Simulation summary

clean Si(001)-(2×1), reaction H2O(g) → OH* + H* (dissociative adsorption) at neighbouring atoms of two dimers in one row (bare Si and bare Si), A = 2.36 nm² per surface cell by RPBE//r²SCAN+rVV10 (remark: r2SCAN+rVV10 missed its lab check on barriers; the path was followed in a higher electronic state) => activation energy from the adsorbed state 0.33 eV, energy of the transition state above the separated reactants -0.11 eV, activation energy of the reverse reaction 1.70 eV
SiOCH model surface of methylated a-SiO₂ (2.8 Si-CH₃/nm², 1.4 OH/nm²), reaction OH* + BuPO3H2 → O2P(OH)Bu* + H2O (BuPO3H2 = butylphosphonic acid), A = 1.45 nm² per cell by optB88-vdW//r²SCAN+rVV10 (remark: r2SCAN+rVV10 missed its lab check on barriers; one patch of a glass that a learned potential made; the slab may have a lower form) => activation barrier from the adsorbed state 0.85 eV, saddle-point energy relative to the isolated reactants -0.57 eV
β-Si3N4(0001) with 6.0 OH and 6.0 NH per nm², carrying the product of Mo(CO)6 → Mo(CO)5* + CO, reaction Mo(CO)5* + H2 → Mo(CO)4(H2)* + CO, A = 1.50 nm² per cell by rev-vdW-DF2//r²SCAN+rVV10 (remark: not checked against measurements; the ligand could probably leave far faster unaided; the slab has a lower form) => activation barrier from the adsorbed state 1.27 eV, saddle-point energy relative to the isolated reactants 1.19 eV
otherwise hydrogen-terminated Si(001) 2x1 surface, reaction H2O(g) → OH* + H* (dissociative adsorption) at the two atoms of one dimer (bare Ge and bare Ge), A = 2.36 nm² per surface cell by HSE06-D3(BJ)//r²SCAN+rVV10 (remark: r2SCAN+rVV10 missed its lab check on barriers) => activation energy from the adsorbed state 0.80 eV, energy of the transition state above the separated reactants 0.22 eV, activation energy of the reverse reaction 1.61 eV
(101̄0) surface of fluorinated wurtzite-type ZnO, 11.9 F atoms/nm², ligand transfer F* + AlCl3 → Cl* + AlFCl2, which hands Cl to a top Zn atom (originally bonded to 4 F and 1 O), surface area of 1.34 nm² per cell by RPBE//r²SCAN+rVV10 (remark: r2SCAN+rVV10 missed its lab check on barriers; a higher saddle may lie on the way; a lower path may exist; other bonds change too; the surface is metastable, as it has a lower form) => E_a (relative to an intermediate) 0.56 eV, ΔE_TS (relative to the separated reactants) -0.67 eV, E_a,rev (from an intermediate) 1.12 eV, E_a,overall (largest rise from any state to a later one, incl. desorption) 1.38 eV
Ge(100)-p(2×2) (bare surface, buckled dimers), reaction SiH4 → SiH3* + H*, A = 1.28 nm² per cell by r²SCAN+rVV10 (remark: this method missed its lab check on barriers; a lower path may exist) => activation barrier from the adsorbed state 0.56 eV, saddle-point energy relative to the isolated reactants 0.19 eV
H-terminated 4H-SiC(0001), reaction CH4(g) + H* → CH3* + H2(g) (exchange with a surface group; the two bonds swap partners) at a surface Si atom, A = 0.98 nm² per surface cell by RPBE//r²SCAN+rVV10 (remark: not checked against measurements) => activation energy from the adsorbed state 3.68 eV, energy of the transition state above the separated reactants 3.71 eV, reverse barrier from the adsorbed products 3.19 eV, E_a,overall incl. desorption (largest energy increase from any state to a later one) 3.71 eV
clean TiN(100), reaction Mo(C6H6)2 → C12H11Mo* + H* (by C-H scission, on the surface's metal atoms), A = 1.16 nm² per cell by rev-vdW-DF2//r²SCAN+rVV10 (remark: r2SCAN+rVV10 missed its lab check on barriers) => activation barrier from the adsorbed state 1.19 eV